Calculated properties

Task: estimate the transition-state theory on ωB97M-V//r2SCAN+rVV10 result for the reaction MoH(C5H5)2* + H2 → MoH2(C5H5)* + CpH on amorphous SiO2 with 4.1 OH per nm², carrying the product of O-H* + MoCp2H2 → O-MoH(C5H5)2* + H2 (in-plane cell area 1.45 nm², pressure of the gas 10 Pa) (remark: not checked against measurements; from a constrained structure, not a true saddle; one patch of a glass that a learned potential made; the precursor's own reaction is doubtful; the slab has a lower form; with estimated vibrations).
Answer: Arrhenius activation energy of the surface reaction starting from the adsorbed state at 250 °C 2.28 eV, log10 of the surface reaction rate constant relative to the adsorbed state, k in s⁻¹, T = 250 °C -10.5 and log10 of the reaction probability per surface collision at 250 °C -23.1